Calculated properties

When the reaction O-SiMe3* + NH3 → O-H* + SiMe3(NH2) (inhibitor's displacement; following O-H* + SiMe3(NMe2) → O-SiMe3* + HNMe2; the grafted Si is bonded to one O of the surface) on α-cristobalite SiO2(101) terminated by 4.9 non-geminal single silanol groups per nm² (cell cross-section 1.63 nm² parallel to the surface) is calculated with RPBE//r2SCAN+rVV10 (remark: not checked against measurements), the adsorption energy before reaction (negative if bound) is -0.33 eV, the reaction energy (from the separated reactants to the separated products) is 0.55 eV, the reaction energy (from the separated reactants to the adsorbed products, before desorption) is 0.42 eV and the desorption energy of the gaseous product is 0.13 eV.
When the reaction GeH4(g) → GeH3* + H* (dissociative adsorption) at two bonded surface atoms (bare Si and bare Si) on Si(110) surface with all other surface sites capped by H (cell cross-section 1.25 nm² parallel to the surface) is calculated with HSE06-D3(BJ)//r2SCAN+rVV10 with a CCSD(T) cluster correction (remark: not checked against measurements), the adsorption energy before reaction (negative if bound) is -0.34 eV and the reaction energy (from the separated reactants to the product) is -2.53 eV.